DFT results

- Ge13C3 (R3m): PET-MAD-S 1.6 (machine-learned potential) E_form 0.43 eV/atom
- FeMnV (P4/nmm): LAK (remark: doubtful) E_form -0.10 eV/atom
- In2PdRh (P4/mmm), started as P4/mmm (form 1): HSE06 hybrid DFT E_form -0.67 eV/atom
- InCuAu2 (Fm-3m): DFT (PBEsol) E_form -0.09 eV/atom
- Mg4ZnSeTe4 (I-4m2): AM05 E_form -0.77 eV/atom
- Li2O (P42/mnm): SevenNet-l3i5 (machine-learned potential) E_form -1.77 eV/atom [observed: Li2O (anti-fluorite, Fm-3m): formation enthalpy -142.6 kcal/mol (298 K)]
- TlSe-type InGaSe2 (I4/mcm), started as I4cm: SCAN (remark: doubtful: it includes the strain energy of another functional's geometry) E_form -0.57 eV/atom
- NiZr2AsP (P63/mmc): r2SCAN meta-GGA E_form -1.31 eV/atom
- Li2TlCsBr4 (I-42m): SOGGA E_form -1.40 eV/atom
- TiMgN2 (P3m1): DFT (PBEsol) E_form -1.29 eV/atom
- Cu3V (P4/mmm): rev-vdW-DF2 (remark: doubtful: it includes the strain energy of another functional's geometry) E_form 0.06 eV/atom
- FeHfBC (P4/nmm): GAM (remark: not the ground state; doubtful) E_form -0.15 eV/atom